First-principles data

| Compound | Symmetry | Functional | Result |
|---|---|---|---|
| Ni2Rh2Ir5 | C2/m, monoclinic | DFT (r2SCAN) | average QTAIM atomic volume of Ni 10.0 Å^3; average QTAIM atomic volume of Rh 13.6 Å^3; average QTAIM atomic volume of Ir 14.7 Å^3 |
| Tb(SO4)F·H2O | P21/c, monoclinic | DFT (r2SCAN) | average QTAIM atomic volume of Tb 13.4 Å^3; average QTAIM atomic volume of H 1.7 Å^3; average QTAIM atomic volume of S 3.3 Å^3; average QTAIM atomic volume of O 14.3 Å^3; average QTAIM atomic volume of F 13.7 Å^3 |
| C18H12 | P21/c, monoclinic | r2SCAN+rVV10 | average QTAIM atomic volume of C 11.2 Å^3; average QTAIM atomic volume of H 6.5 Å^3 |
| ordered Y3Mg1.5Zn0.5 | P21/m, monoclinic | DFT (r2SCAN) | average QTAIM atomic volume of Y 25.4 Å^3; average QTAIM atomic volume of Mg 29.9 Å^3; average QTAIM atomic volume of Zn 35.8 Å^3 |
| ScIrCuSn | F-43m, cubic | DFT (r2SCAN) | average QTAIM atomic volume of Sc 10.1 Å^3; average QTAIM atomic volume of Ir 23.8 Å^3; average QTAIM atomic volume of Cu 14.1 Å^3; average QTAIM atomic volume of Sn 18.1 Å^3 |
| Tl5I5Br | C2/m, monoclinic | r2SCAN+rVV10 | average QTAIM atomic volume of Tl 31.4 Å^3; average QTAIM atomic volume of I 50.1 Å^3; average QTAIM atomic volume of Br 38.1 Å^3 |
| CaAuZn2Si | I4mm, tetragonal | DFT (r2SCAN) | average QTAIM atomic volume of Ca 13.7 Å^3; average QTAIM atomic volume of Au 27.7 Å^3; average QTAIM atomic volume of Zn 15.5 Å^3; average QTAIM atomic volume of Si 20.8 Å^3 |
| Y3Pt4In7 | C2/m, monoclinic | DFT (r2SCAN) | average QTAIM atomic volume of Y 16.6 Å^3; average QTAIM atomic volume of Pt 27.4 Å^3; average QTAIM atomic volume of In 20.9 Å^3 |
| CsHg(CO3)2 | C2/c, monoclinic | DFT (r2SCAN) | average QTAIM atomic volume of Cs 35.9 Å^3; average QTAIM atomic volume of Hg 23.2 Å^3; average QTAIM atomic volume of C 3.3 Å^3; average QTAIM atomic volume of O 17.5 Å^3 |
| LiB13C2 | Imma | DFT (r2SCAN) | average QTAIM atomic volume of Li 3.7 Å^3; average QTAIM atomic volume of B 6.9 Å^3; average QTAIM atomic volume of C 14.9 Å^3 |
| La8As3PTe4 | R-3m | r2SCAN+rVV10 | average QTAIM atomic volume of La 23.8 Å^3; average QTAIM atomic volume of As 35.5 Å^3; average QTAIM atomic volume of P 33.8 Å^3; average QTAIM atomic volume of Te 42.4 Å^3 |
| TiRhPt | P63/mmc, hexagonal | DFT (r2SCAN) | average QTAIM atomic volume of Ti 8.9 Å^3; average QTAIM atomic volume of Rh 16.7 Å^3; average QTAIM atomic volume of Pt 18.6 Å^3 |
| Mg11Mn2O13 | Immm, orthorhombic | r2SCAN+U | average QTAIM atomic volume of Mg 4.5 Å^3; average QTAIM atomic volume of Mn 9.1 Å^3; average QTAIM atomic volume of O 13.9 Å^3 |
| Gd4Zr3O12 | P-1, triclinic | DFT (r2SCAN) | average QTAIM atomic volume of Gd 14.3 Å^3; average QTAIM atomic volume of Zr 10.5 Å^3; average QTAIM atomic volume of O 14.1 Å^3 |
| AuGa4S7 | Pmn21, orthorhombic | r2SCAN+rVV10 | average QTAIM atomic volume of Au 29.8 Å^3; average QTAIM atomic volume of Ga 12.5 Å^3; average QTAIM atomic volume of S 28.2 Å^3 |
| MnRuAs | P-62m, hexagonal | DFT (r2SCAN) | average QTAIM atomic volume of Mn 11.1 Å^3; average QTAIM atomic volume of Ru 16.6 Å^3; average QTAIM atomic volume of As 16.6 Å^3 |
| La3Ni2Ru | P4/mmm, tetragonal | DFT (r2SCAN) | average QTAIM atomic volume of La 21.7 Å^3; average QTAIM atomic volume of Ni 21.4 Å^3; average QTAIM atomic volume of Ru 24.9 Å^3 |
| MgPd7Au4 | P-1, triclinic | DFT (r2SCAN) | average QTAIM atomic volume of Mg 5.5 Å^3; average QTAIM atomic volume of Pd 16.3 Å^3; average QTAIM atomic volume of Au 17.6 Å^3 |
| RbCd(CO3)F | P-6m2, hexagonal | DFT (r2SCAN) | average QTAIM atomic volume of Rb 22.8 Å^3; average QTAIM atomic volume of Cd 14.9 Å^3; average QTAIM atomic volume of C 3.4 Å^3; average QTAIM atomic volume of O 14.2 Å^3; average QTAIM atomic volume of F 16.3 Å^3 |
| LuRu4B4 | I41/acd, tetragonal | DFT (r2SCAN) | average QTAIM atomic volume of Lu 12.9 Å^3; average QTAIM atomic volume of Ru 14.6 Å^3; average QTAIM atomic volume of B 7.8 Å^3 |
| Ca2Bi3 | Immm, orthorhombic | r2SCAN+rVV10 | average QTAIM atomic volume of Ca 15.9 Å^3; average QTAIM atomic volume of Bi 42.4 Å^3 |
| FeCo2Ir9 | P4/mmm, tetragonal | DFT (r2SCAN) | average QTAIM atomic volume of Fe 8.9 Å^3; average QTAIM atomic volume of Co 9.2 Å^3; average QTAIM atomic volume of Ir 15.1 Å^3 |
| Ni2PtP | Cmcm, orthorhombic | DFT (r2SCAN) | average QTAIM atomic volume of Ni 9.7 Å^3; average QTAIM atomic volume of Pt 16.8 Å^3; average QTAIM atomic volume of P 11.3 Å^3 |
| C30H18N10PtS6 | P-1, triclinic | r2SCAN+rVV10 | average QTAIM atomic volume of Pt 16.0 Å^3; average QTAIM atomic volume of C 10.2 Å^3; average QTAIM atomic volume of N 18.6 Å^3; average QTAIM atomic volume of H 5.8 Å^3; average QTAIM atomic volume of S 24.7 Å^3 |